Task: estimate the DFT-PBE result for a sheet of Bi4Sb2Te9.
Answer: hole effective mass (harmonic mean over directions) 0.574 m_e

Q: What does PBE+D3(BJ) give for β-BiI (biaxial ε∥ = +3%, (001) plane) (remark: doubtful)?
A: The hole effective mass (harmonic mean over directions) is 0.523 m_e.

Task: estimate the DFT-PBEsol result for PbZn5S6 [P3m1].
Answer: hole effective mass (harmonic mean over directions) 0.536 m_e

Experiment gives unstrained O2Ti (anatase, I41/amd) a hole mass of 0.8 m_e (298 K).
Task: estimate the GFN1-xTB (tight binding) result for O2Ti-B (uniaxial strain ∥ [010]: +1.2%) (remark: doubtful).
Answer: hole effective mass (harmonic mean over directions) 4.629 m_e

Q: What does DFT-PBEsol give for O4SiTi [#3] (uniaxial strain ∥ [010]: -3.6%) (remark: doubtful)?
A: The hole effective mass (harmonic mean over directions) is 2.156 m_e.

Q: What does DFT-PBE give for Na4AgCl5 [Immm] (-1.5% uniaxial strain along [010]) (remark: doubtful)?
A: The hole effective mass (harmonic mean over directions) is 1.570 m_e.

Task: estimate the DFT-r2SCAN result for Al2GaN4Sc [#6] (remark: doubtful).
Answer: hole effective mass (harmonic mean over directions) 1.571 m_e

Task: estimate the DFT-PBEsol result for In3Al2P5 [I-4m2] (-2% biaxial strain in the (001) plane).
Answer: hole effective mass (harmonic mean over directions) 0.232 m_e, strain energy 6.182 meV per atom and average in-plane stress (σxx + σyy)/2 (tensile > 0) -2.157 GPa

Task: estimate the RPBE result for BaF2I2Mg [#8] (remark: doubtful).
Answer: hole effective mass (harmonic mean over directions) 1.274 m_e

Measurements on unstrained CSi (3C, F-43m) find a hole mass of 0.45 m_e.
Task: estimate the GLLB-SC result for 3C-CSi [#216] (uniaxial strain ∥ [110]: +2%).
Answer: hole effective mass (harmonic mean over directions) 0.473 m_e

Q: What does GLLB-SC give for GeO6Si2 [#21] (+2% biaxial strain in (001), no Poisson relaxation) (remark: doubtful)?
A: The hole effective mass (harmonic mean over directions) is 3.691 m_e.

Task: estimate the WC result for HfO6Sr2Zr [#87] (remark: doubtful).
Answer: hole effective mass (harmonic mean over directions) 2.530 m_e

Task: estimate the DFT-PBEsol result for Ba2O9SrTi3 [#65] (biaxial ε∥ = +1%, (001) plane) (remark: doubtful).
Answer: hole effective mass (harmonic mean over directions) 1.160 m_e

Q: What does DFT-PBEsol give for MnO3Zr [#161] (remark: not the ground state; doubtful)?
A: The hole effective mass (harmonic mean over directions) is 2.610 m_e.

Q: What does revPBE give for PbSSeZn [#156] (remark: doubtful)?
A: The hole effective mass (harmonic mean over directions) is 0.629 m_e.

Q: What does DFT-PBE give for GeO2 [#15] (biaxial ε∥ = +0.8%, (001) plane) (remark: doubtful)?
A: The hole effective mass (harmonic mean over directions) is 6.628 m_e.

Task: estimate the DFT-PBEsol result for ordered Hf0.25Zr0.75O2 [#6].
Answer: hole effective mass (harmonic mean over directions) 2.272 m_e

Task: estimate the DFT-PBEsol result for Al2PAs [R3m].
Answer: hole effective mass (harmonic mean over directions) 0.279 m_e, Voigt–Reuss–Hill shear modulus 42.48 GPa, E_VRH 108.1 GPa, elastic stiffness coefficient c11 144.2 GPa and elastic stiffness coefficient c12 51.22 GPa

Task: estimate the DFT-PBE result for Na2NbO6Ta [#146] (uniaxial strain ∥ [0001]: +1%, transverse dimensions constant) (remark: doubtful).
Answer: hole effective mass (harmonic mean over directions) 3.085 m_e

Task: estimate the DFT-r2SCAN result for Zr3Si3N8 [P31c].
Answer: hole effective mass (harmonic mean over directions) 1.151 m_e

Q: What does DFT-PBEsol give for rhombohedral AlBiO3 [#161]?
A: The hole effective mass (harmonic mean over directions) is 1.573 m_e.

Task: estimate the WC result for Ba2O6PbZr [#123] (remark: doubtful).
Answer: hole effective mass (harmonic mean over directions) 1.193 m_e

Task: estimate the GLLB-SC result for an isolated sheet of MoO3 (+1.5% equibiaxial in-plane strain).
Answer: hole effective mass (harmonic mean over directions) 1.409 m_e

Task: estimate the DFT (LDA) result for Ge4SSeTe2 [#8].
Answer: hole effective mass (harmonic mean over directions) 0.315 m_e

Task: estimate the MS2 result for CdMgS3Zn [#156].
Answer: hole effective mass (harmonic mean over directions) 0.509 m_e

Task: estimate the rVV10 result for Al2AsB2N3 [#25] (under an applied pressure of 6 GPa).
Answer: hole effective mass (harmonic mean over directions) 0.343 m_e

Q: What does DFT-PBE give for ordered In0.25Sc0.75N [#187] (shear strain of +1.5% between the [11-20] and [0001] directions)?
A: The hole effective mass (harmonic mean over directions) is 0.285 m_e, the strain energy is 1.067 meV per atom and the τ is 1.628 GPa.

Q: What does PBEsol+D3(BJ) give for an isolated sheet of Ga4S2SeTe?
A: The hole effective mass (harmonic mean over directions) is 0.193 m_e.

Task: estimate the DFT (LDA) result for ordered Cd0.5Zn0.5Br2 [#10] (remark: doubtful).
Answer: hole effective mass (harmonic mean over directions) 1.169 m_e

Task: estimate the PBE+U result for GeHfO4 [#65].
Answer: hole effective mass (harmonic mean over directions) 1.714 m_e

Q: What does MS2 give for a sheet of InGaSSe (+1% biaxial strain in its plane)?
A: The hole effective mass (harmonic mean over directions) is 0.314 m_e.

Q: What does DFT-r2SCAN give for Al3O6Sc [#146] (remark: doubtful)?
A: The hole effective mass (harmonic mean over directions) is 1.056 m_e.